NaNbO3 (R3m) (under uniaxial strain of +1.6% in the [0001] direction, other dimensions fixed) was studied in PBEsol (remark: doubtful), where its directionally averaged hole effective mass (harmonic mean) equals 1.654 mₑ.

CaAl2TiO6 (R32) was studied in rigid-ion Morse (force field), where its wavenumber of the lowest-lying optical phonon at the Brillouin zone centre (negative if imaginary) equals -218.6 cm-1.

Within r2SCAN+D3(BJ), AlB3N2P2 (P3m1) ((0001) in-plane biaxial strain of -1.2%) is found to have a mean atomic volume of 10.6 Å3/atom.

Within GLLB-SC, matlockite (PbFCl) (P4/nmm) (at 4 GPa) is found to have a directionally averaged hole effective mass (harmonic mean) of 0.869 mₑ.